First-principles data

crystal  system  functional  remark  Rh 3d5/2 core-level binding energy relative to E_F (calibrated against one experimental peak) [eV]  XPS chemical shift of Rh 3d5/2 from the substrate component [eV]
bare Rh(111)  surface Rh atom (bonded to 9 Rh, and to O of the adsorbate; 0.1 Å above the adsorbate-free surface's top heavy atom; one of 4 alike) beside reacted RuO4 (split into O3Ru (on Rh) and O (on Rh)), coverage 1.01 per nm²  PBEsol ΔSCF on r²SCAN+rVV10 geometries  its lab check passed, but had no case like this; other products may be lower  307.16  -0.05